DFT results

r²SCAN on PBEsol geometries predicts that randomly distributed W_Ni substitutional defects in NiSi (Pnma) (Ni-site fraction 6%, overall site fraction 3.1/100) has a Fermi-level DOS per atom of 0.28 states/(eV atom).